[r²SCAN] Zn2Sn2SbP3 (C2), (001) surface: surface energy σ = 0.65 J m⁻²
[r²SCAN] Ag3 Cu3 P2 S8 (P1, triclinic), (01-1) face: surface energy σ = 0.19 J m⁻²
[r²SCAN+rVV10] SiTeS (C2/m), (201) surface: surface energy σ = 0.13 J m⁻²
[r²SCAN] Cs4 S4 Si1 (P4_2/nmc, tetragonal), (110) face: surface energy σ = 0.10 J m⁻²
[r²SCAN] LiCuGe (P-6m2), (10-12) surface: surface energy σ = 0.70 J m⁻²
[r²SCAN+U] As2 Ni2 O8 Sr1 (R-3, rhombohedral), (0001) face (remark: perhaps lowered by a distortion): surface energy σ = 1.25 J m⁻²
[r²SCAN] barite-type CaSO4, (110) face: surface energy σ = 0.59 J m⁻²
[r²SCAN+rVV10] Bi2 O5 Ti1 (Cmc2_1, orthorhombic), (110) face: surface energy σ = 0.98 J m⁻²
[r²SCAN] Se1 Te1 Zn2 (R3m, rhombohedral), (01-18) face: surface energy σ = 0.33 J m⁻²
[r²SCAN] Y3Ga5O12 (Ia-3d), (110) surface: surface energy σ = 2.07 J m⁻²
[r²SCAN+rVV10] I2 S3 Tl8 (C2/m, monoclinic), (22-1) face (remark: perhaps lowered by a distortion): surface energy σ = 0.24 J m⁻²
[r²SCAN] C8 K1 O8 Y1 (P4/mcc, tetragonal), (102) face (remark: perhaps lowered by a distortion): surface energy σ = 0.70 J m⁻²
[r²SCAN] Ag2 Cd1 Ge1 Te4 (I-4, tetragonal), (213) face (remark: may be polar): surface energy σ = 0.35 J m⁻²
[r²SCAN] In1 Na1 Sn2 (P2_12_12_1, orthorhombic), (102) face: surface energy σ = 0.54 J m⁻²
[r²SCAN] SrLa2O4 (Fd-3m), (111) surface: surface energy σ = 1.04 J m⁻²
[r²SCAN] Cu1 Mn1 Zr4 (I422, tetragonal), (112) face: surface energy σ = 1.74 J m⁻²